First-principles data

1. MgO in Fm-3m, Cl on O's site next to a vacancy of O, in the lowest form on its migration path: hybrid DFT (HSE06) (remark: a rival form or path lies close; not checked against measurements) relaxation volume (charge +3, Fermi level at the valence band top) 23.1 Å³, relaxation volume (charge +3, Fermi level at the conduction band bottom) 54.1 Å³
2. ZrHfO4 in Pc, aluminum-fluorine pair (Al_Hf–F_O), atomically ordered alloy, global-minimum geometry for each charge state q: hybrid DFT (HSE06) (remark: not checked against measurements) relaxation volume (charge 0) -1.6 Å³, slope of the formation energy with tensile biaxial strain in the (001) plane (charge 0) 35 meV/%, slope of the formation energy with tensile strain under uniaxial stress along [100] (charge 0) -29 meV/%
3. wurtzite ZnO in P63mc, Ru on Zn's site, in its lowest form at each charge: hybrid DFT (HSE06) (remark: not checked against measurements) relaxation volume (charge 0) 6.4 Å³, slope of the formation energy with tensile biaxial strain in the (001) plane (charge 0) -75 meV/%, slope of the formation energy with tensile strain under uniaxial stress along [100] (charge 0, minimum over orientations) -36 meV/%, slope of the formation energy with tensile strain under uniaxial stress along [100] (charge 0, maximum over orientations) -14 meV/%
4. Si-I, titanium in an interstitial position, lowest-energy configuration for each charge state: DFT (r2SCAN) relaxation volume (charge 0) 5.5 Å³, slope of the formation energy with tensile biaxial strain in the (001) plane (charge 0) -42 meV/%, slope of the formation energy with tensile strain under uniaxial stress along [110] (charge 0, minimum over orientations) -21 meV/%, slope of the formation energy with tensile strain under uniaxial stress along [110] (charge 0, maximum over orientations) -19 meV/%
5. cubic diamond (C), carbon-hydrogen pair (C_i–H_i), lowest-energy configuration for each charge state: DFT (r2SCAN) relaxation volume (charge 0) 13.0 Å³, slope of the formation energy with tensile biaxial strain in the (001) plane (charge 0, minimum over orientations) -828 meV/%, slope of the formation energy with tensile biaxial strain in the (001) plane (charge 0, maximum over orientations) -301 meV/%, slope of the formation energy with tensile strain under uniaxial stress along [110] (charge 0, minimum over orientations) -429 meV/%, slope of the formation energy with tensile strain under uniaxial stress along [110] (charge 0, maximum over orientations) -148 meV/%
6. bixbyite In2O3 in Ia-3, nitrogen-nitrogen pair (N_O–N_O), lowest-energy configuration for each charge state: DFT (r2SCAN) (remark: not checked against measurements) relaxation volume (charge +3, Fermi level at the valence band top) 14.3 Å³, relaxation volume (charge +3, Fermi level at the conduction band bottom) 30.5 Å³
7. ZrAl3 in Pm-3m, chlorine in an interstitial position: DFT (r2SCAN) relaxation volume (216-site supercell) 29.0 Å³, distance from the defect atom to the nearest Al atom 2.23 Å, Bader charge of the Cl defect atom -1.39 e
8. delta-TiN, tin-vacancy pair (Sn_Ti–V_Ti), in the lowest-energy configuration along its migration path: RPBE (remark: a rival form or path lies close; not checked against measurements) relaxation volume 4.1 Å³
9. beta-Si3N4 in P6_3/m, interstitial silicon, lowest-energy configuration for each charge state: DD-r2SCAN (remark: not checked against measurements) relaxation volume (charge +1, Fermi level at the valence band top) 4.4 Å³, relaxation volume (charge +1, Fermi level at the conduction band bottom) 6.7 Å³
10. m-HfO2, silicon-vacancy pair (Si_Hf–V_O), lowest-energy configuration for each charge state: hybrid DFT (HSE06) (remark: not checked against measurements) relaxation volume (charge -1, Fermi level at the valence band top) 3.1 Å³, relaxation volume (charge -1, Fermi level at the conduction band bottom) 3.1 Å³
11. α-Al2O3 in R-3c, Ge on Al's site next to interstitial H, in its lowest form at each charge: DFT (r2SCAN) (remark: not checked against measurements) relaxation volume (charge 0) 6.4 Å³, slope of the formation energy with tensile biaxial strain in the (001) plane (charge 0) -307 meV/%, slope of the formation energy with tensile strain under uniaxial stress along [100] (charge 0) -108 meV/%
12. 2H-AlN, arsenic substituting for aluminum, lowest-energy configuration for each charge state: DD-r2SCAN (remark: not checked against measurements) relaxation volume (charge +2, Fermi level at the valence band top) 0.6 Å³, relaxation volume (charge +2, Fermi level at the conduction band bottom) 14.6 Å³, slope of the formation energy with tensile biaxial strain in the (001) plane (charge +2, Fermi level at the valence band top) 203 meV/%, slope of the formation energy with tensile strain under uniaxial stress along [100] (charge +2, Fermi level at the valence band top) 72 meV/%